Calculated properties

r2SCAN+rVV10 gives the reaction Zr(NMe2)4 → C8H23N4Zr* + H* (by C-H scission, on the surface's metal atoms; Zr(NMe2)4 = tetrakis(dimethylamido)zirconium) at a full inhibitor layer of aniline (bound by aniline → C6H6N* + ½ H2; 4.5 per nm²) on bare TiN(100) (1.78 nm² cell) (remark: an unconfirmed saddle) a Bader charge of the reacting Ti atom at the transition state of 1.90 e, a Bader charge of the reacting C atom at the transition state of 0.66 e and a Bader charge of the reacting H atom at the transition state of -0.41 e.